Computed values

| Crystal | Symmetry | Case | Theory | Density of states within about 0.4 eV of the Fermi level [states/eV per atom] |
|---|---|---|---|---|
| Bi$_{3}$Se$_{4}$ | R-3m | zirconium-on-bismuth substitution (site 2 of 2), 1 in 12 | HSE06+D3(BJ) | 0.411 |
| SnSr$_{2}$Ge$_{2}$ | P4/mbm | neutral vacancy on the tin sublattice, 30-atom cell | r²SCAN+SOC | 0.475 |